According to r2SCAN on HSE06 geometries, a complex of carbon-site sulfur and a carbon self-interstitial in 4H-SiC (4H, charge state +1, S = 1/2, C(h) site, approx. C1 symmetry) has a net unpaired spin on all carbon atoms combined of 0.81 electrons, a net unpaired spin on all sulfur atoms combined of 0.02 electrons and a net unpaired spin on all silicon atoms combined of 0.17 electrons.
According to PBEsol, the band of the antisymmetric Ge-H stretch of GeH2 bonded to Ge and Si (one mode per cell) at the reacting site after the step Ge2H6(g) → Ge2H5* + H* (at the two atoms of one dimer (bare Si and bare Si)) on H/Si(001)-(2×1) (fully covered apart from the reacting sites) (cell area 2.4 nm²) (remark: the product may have lower forms) has a mean length of the bonds involved in the stretch of 1.540 Å.
At the rev-vdW-DF2 level, bond scission in MoO2Br2* yielding MoO2Br* + Br* on Si-terminated Mo3Si(110) after adsorption of an additional 8.9 Si atoms nm⁻² (surface cell area 1.35 nm²) shows a length of the breaking Mo-Br bond in the transition state of 3.09 Å, an absolute value of the transition-state imaginary frequency, frozen slab of 54 1/cm, a Q_ads^TS (Bader, net) of -2.43 e and a zero-point energy contribution to the forward activation barrier of -0.01 eV.
According to r²SCAN, vacancy-mediated zinc diffusion in tetragonal Nb4N3 (I4/mmm) (substitutional on the Nb site, paired with V_Nb) (remark: this method missed its lab check) has an activation energy for diffusion with a frozen-in vacancy concentration of 3.41 eV.
According to RPBE on r2SCAN geometries, Fe migration by the vacancy mechanism in Ti2CN (I41/amd) (an ordered alloy, on Ti's site, paired with a vacancy of Ti) has a Fe magnetic moment at the saddle point of 1.64 μB.
At the r²SCAN level, a Zn atom (bonded to 3 O; to 4 O without the defect; 1.67 Å from the defect) at an O vacancy with one H 2.7 Å away (charge -1; as H on metal; the missing O was bonded to 1 In, 1 Ga and 1 Zn; the metals nearest to the vacant site are Ga at 1.6 Å, Zn at 1.7 Å, In at 2.3 Å, Zn at 3.2 Å and Zn at 3.7 Å) in amorphous phase of In-Ga-Zn-O with 5:1:6 cation stoichiometry (remark: such values missed their lab check; a learned potential made the glass; it may ionize in a larger cell; metals trap two of the electrons, and in HSE06 such forms are almost never as stable as charge +1) shows a ⁶⁷Zn quadrupole coupling constant (C_Q) of 10.4 MHz and a quadrupolar asymmetry parameter η_Q of 0.77.
According to r²SCAN, interstitial H near the interface of amorphous Al2O3 on β-Ga2O3(-201) (4.7 Å into the amorphous Al2O3 from interface 1, bonded to 1 O at charge +1, bonded to 2 Al at charge -1) (remark: one site in one model; a metastable level in HSE06; the same calculation in HSE06 missed its lab check) has a (0/-1) charge transition level above the VBM of β-Ga2O3 of 2.66 eV.
According to RPBE//rev-vdW-DF2, MoO2(acac)2 adsorbed on Mo(110) precovered with 14.3 Zn per nm² (1.75 nm² cell, acac: acetylacetonate) (remark: the same calculation in rev-vdW-DF2 missed its lab check on clean surfaces; an adsorbed state may be short-lived; it binds differently on the clean surface) has a change in adsorbate binding energy from the clean surface (positive = weakened, negative = strengthened) of 2.90 eV.
According to PBEsol ΔSCF on HSE06 geometries, an N atom (bonded to 1 H at 1.01 Å and 3 Ga at 1.95 to 1.97 Å; bonded to the added H; 1.2 Å into the GaN from the interface at the Ga face (0001) of GaN) at interstitial H (charge +1; 2.2 Å into the GaN from the interface at the Ga face (0001) of GaN) in a stack of Al2O3-on-GaN heterostructure with (0001) substrate orientation (remark: atoms' shifts narrowly missed their lab check; one small model of the interface; the glass has partly ordered) has an E_B(N 1s, with defect) − E_B(N 1s, same atom without defect) of 1.12 eV, a N 1s ΔBE, initial-state part (with defect minus without, same atom) of 0.75 eV and a N 1s ΔBE, final-state part (with defect minus without, same atom) of 0.37 eV.
At the HSE06 ΔSCF on r2SCAN+rVV10 geometries level, a C atom (in C2H6InO3; bonded to 3 H and In) of the adsorbed product of the step O-InMe2* + O3 → O-InMe(CH2-OOOH)* (earlier: InMe3 binds at O-H and loses Me as CH4) on hydroxylated bixbyite In2O3(111), with 3.4 bridging OH per nm² (coverage 0.56 per nm²) (remark: its lab check passed, but had no case like this; the product may have lower forms) shows an E_B(C 1s) (adsorbate-free surface E_vac = 0, calibrated to one experimental line) of 288.87 eV.
At the HSE06 level, O-vacancy defect near the interface between GeO2 and Ge(001) (5.1 Å into the amorphous GeO2 from interface 2, total charge +1, reaction: among the atoms of Ge-H-Ge, a step that breaks Ge-H and forms O-H) (remark: one path at one site in one model; a more direct path may be much lower; not checked against measurements) shows a forward reaction barrier of 2.56 eV and an E_a,rev of 2.33 eV.
At the LAK on r2SCAN geometries level, an H atom (of a hydroxyl; nearest O at 0.986 and 1.89 Å; its O has Zn at 1.97 Å (which has 4 O), Zn at 1.97 Å (4 O), Zn at 2.10 Å (4 O)) at interstitial H (charge +1; as a hydroxyl; nearest metals Zn at 2.4 Å, Zn at 2.5 Å, Zn at 2.6 Å, Ga at 2.9 Å and Zn at 3.2 Å) in amorphous phase of In-Ga-Zn-O with 2:1:3 cation stoichiometry (remark: such values missed their lab check, which had only other elements; a learned potential made the glass; includes a lasting rearrangement of the glass) shows a C_Q(²H) of 0.234 MHz and a quadrupolar asymmetry parameter η_Q of 0.02.
At the HSE06 + one-dimensional multiphonon theory level, a complex of gallium-site germanium and a missing nitrogen atom in GaN (total magnetic moment 0 μB for q = +2 and 1 μB for q = +1, metastable configuration at q = +1) (remark: the pair isn't bound at some charges; such values missed their lab check badly, and real capture can be far faster) shows a hole trapping cross-section at 300 K, direct multiphonon mechanism, trap charge +1 before capture of 1.2e-24 cm², a hole trapping cross-section at 450 K, direct multiphonon mechanism, trap charge +1 before capture of 3.6e-23 cm² and a direct multiphonon rate coefficient for hole capture at T = 300 K into the defect with initial charge q = +1 of 1.2e-17 cm³/s.
At the r2SCAN+rVV10 level, the reaction O-H* + WF6 → O-WF5* + HF (first ligand exchange) on amorphous Al2O3 with 7.2×10¹⁴ OH/cm² (1.11 nm² surface cell) (remark: one patch of a glass that a learned potential made; other bonds change too) shows a transition-state interatomic distance of the H–F bond made in the reaction of 0.98 Å, a transition-state interatomic distance of the W–O bond made in the reaction of 1.77 Å, a TS bond length of the O–H bond that is cleaved of 1.50 Å, a TS bond length of the W–F bond that is cleaved of 2.75 Å and a lower bound on the imaginary frequency of the transition state of 51 1/cm.
At the r2SCAN+rVV10 level, the etch step *TiCl2 + *O + HF(g) + H2O(g) → *TiCl2-F + *O-H + H2O(g), where F is shared with Ti (HF splitting its H-F bond over TiCl2 and O, with H2O as the proton's relay) on Cl-terminated rutile TiO2(110) with terminal and bridging chlorine coverages of 2.6 and 2.6 nm⁻², respectively (starting coordination of one Ti at the site: 4 O at 1.83, 1.84, 1.96, 2.01 Å + 2 Cl at 2.47, 2.50 Å, A_cell = 1.15 nm²) (remark: includes the strain of a crowded layer; sensitive to the slab's thickness) shows a ZPE correction to ΔE_coads of both molecules before reaction of 0.16 eV.
According to HSE06, an interstitial nickel atom in orthorhombic Sb2Se3 (remark: a lower state may be missing; less sure for a partly filled d or f shell; a charge may not be stable; this method missed its lab check) has an ε(+/3+) − E_v of 0.10 eV and an E_c − ε(+/3+) of 1.34 eV.